First-principles data

Calculations on the (11-20) facet of Ba5Sr2Au2 (No. 164) (8.9 Å thick) with BEEF-vdW yield a theoretical bandgap energy of 0.00 eV. With HSE, we obtain for a thin (010)-oriented layer of SrAu2AgGe (approximately 9 Å in thickness, {100}-oriented with respect to the parent tetragonal axes) a theoretical bandgap energy of 0.00 eV. With GGA-PBEsol, we obtain for K2NaNbSe4 (No. 121) a theoretical bandgap energy of 1.47 eV. With r2SCAN+D3(BJ)-ATM, we obtain for LaO3 (Cmcm) a theoretical bandgap energy of 0.00 eV. With HSE12, we obtain for CrGe2 (No. 62) a theoretical bandgap energy of 0.00 eV. Calculations on a (110) film of Ba2AuSb (about 12 Å thick (on the ordered crystal's own axes), with P for the outermost Sb) with HSE yield a theoretical bandgap energy of 0.89 eV. With HSE, we obtain for the (100) facet of La2YNi2B2N3 (No. 139) (7.3 Å thick) a theoretical bandgap energy of 0.00 eV. Calculations on Ta4TiPt3 (No. 65) with GGA-PBEsol yield a theoretical bandgap energy of 0.00 eV. Calculations on the (11-20) surface of ZnAlAsS (R3m) (9.8 Å film) with HISS yield a theoretical bandgap energy of 2.64 eV. With HSE, we obtain for the (001) surface of Mn3CoSi (P213) (6.0 Å film) a theoretical bandgap energy of 0.00 eV. Calculations on Y3Ru2Ni (No. 123) with HSE yield a theoretical bandgap energy of 0.00 eV. With PBEsol+U, we obtain for CsRb2Cr3Se6 (No. 8) a theoretical bandgap energy of 0.84 eV.